Compound & Space group & Method & V/N [Å^3/atom] \\
\hline
Sc$_{3}$Zr$_{3}$OsBi$_{2}$ intermetallic & P$\bar{6}$2m, #189 & DFT-r2SCAN & 23.3 \\
Cs$_{2}$Mg$_{4}$In$_{2}$P$_{3}$ (cesium magnesium indium phosphide) & I4/mmm, #139 & DFT (LDA) & 28.0 \\
ThBC & Cmcm, #63 & r²SCAN+rVV10 & 14.6 \\
TlSiH2Br & P21/m & r²SCAN+rVV10 & 22.9 \\
RbCuCd$_{4}$As$_{2}$ (rubidium copper cadmium arsenide) & R$\bar{3}$m, #166 & DFT-PBE & 26.9 \\
Pa$_{2}$Ir$_{3}$Al$_{9}$ intermetallic & Cmcm, #63 & DFT-PBEsol & 16.5 \\
KPd$_{3}$ZnS$_{2}$ (potassium palladium zinc sulfide) & R$\bar{3}$m, #166 & DFT-PBE & 24.1 \\
PtGaGe (platinum gallium germanide) & Pnma, #62 & DFT-PBEsol & 17.6 \\
B2 AlRh & Pm$\bar{3}$m, #221 & DFT-r2SCAN & 13.2 \\
Y$_{2}$Ag intermetallic & I4/mmm, #139 & DFT-r2SCAN & 27.2 \\
Ac$_{4}$Rh$_{3}$ intermetallic & I$\bar{4}$3d, #220 & DFT-r2SCAN & 28.9 \\
Li$_{3}$Pd$_{2}$ intermetallic & R$\bar{3}$m, #166 & DFT-PBEsol & 14.4 \\
Mg$_{2}$IrH$_{4}$ (magnesium iridium hydride) & C2/m, #12 & DFT-r2SCAN & 10.0 \\
NiO$_{2}$ (nickel oxide) & R$\bar{3}$m, #166 & r²SCAN+rVV10 & 9.7 \\
Ca$_{3}$Zn$_{6}$Ga$_{5}$ intermetallic & Imm2, #44 & DFT-r2SCAN & 18.4 \\
Ba$_{2}$K$_{2}$TeS$_{4}$ & C2/m, #12 & DFT-r2SCAN & 31.8 \\